DFT results

Formula, Space group, System, Method, Theoretical E_g (direct) [eV]
Ca2Sr2SiGe, P-4m2, -, DFT (PBEsol), 0.329
orthorhombic BaPbTi2O6, "Amm2, orthorhombic", -, r2SCAN meta-GGA, 2.848
trigonal Na3LaAs2, "P-3m1, trigonal", -, evGW0@r²SCAN, 2.228
tetragonal hafnium(IV) silicate, "I4_1/amd, tetragonal", under biaxial strain of +0.5% in the (001) plane, GLLB-SC, 9.027